compound; space group; case; functional; result
Al6As2PSb3; Cm; +1.5% shear strain between [100] and [010]; DFT-PBEsol; mean electron effective mass 0.11 electron masses
CSi3; P-4m2; -; DFT (LDA); density of states at the Fermi level 0.108 states/eV per atom